Calculated properties

Calculations on Bi3SbO2Se4 in Cm with r2SCAN yield an average distance from Bi to the nearest atom of 2.298 angstrom and an average distance from Sb to the nearest atom of 2.002 angstrom.